DFT results

r2SCAN run on Rh4HfScSi2 in Amm2 finished: R at λ = 450 nm = 43 %, R at λ = 550 nm = 47 %, R at λ = 633 nm = 48 %, R at λ = 650 nm = 48 %
r2SCAN run on Pt2Nb5Ta4 in C2/m finished: R at λ = 450 nm = 58 %, R at λ = 550 nm = 63 %, R at λ = 633 nm = 65 %, R at λ = 650 nm = 66 %
r2SCAN run on Ni2Y2Si in C2/c finished: R at λ = 450 nm = 49 %, R at λ = 550 nm = 49 %, R at λ = 633 nm = 55 %, R at λ = 650 nm = 56 %
r2SCAN run on In2Eu in P63/mmc finished: R at λ = 450 nm = 57 %, R at λ = 550 nm = 65 %, R at λ = 633 nm = 65 %, R at λ = 650 nm = 64 %
r2SCAN run on Pt3RhNb12 in Pmmm finished: R at λ = 450 nm = 66 %, R at λ = 550 nm = 66 %, R at λ = 633 nm = 65 %, R at λ = 650 nm = 66 %
r2SCAN run on ZrRh6Si4 in P-6m2 finished: R at λ = 450 nm = 50 %, R at λ = 550 nm = 50 %, R at λ = 633 nm = 51 %, R at λ = 650 nm = 52 %
r2SCAN run on ZnAuBa2Ge2 in P-6m2 finished: R at λ = 450 nm = 27 %, R at λ = 550 nm = 50 %, R at λ = 633 nm = 51 %, R at λ = 650 nm = 50 %
r2SCAN run on AgPd7As2 in I4/mmm finished: R at λ = 450 nm = 51 %, R at λ = 550 nm = 52 %, R at λ = 633 nm = 55 %, R at λ = 650 nm = 55 %